{"formula": "SrCoF4", "sg": "P21", "xc": "r²SCAN+U", "volume [Å³/atom]": 14}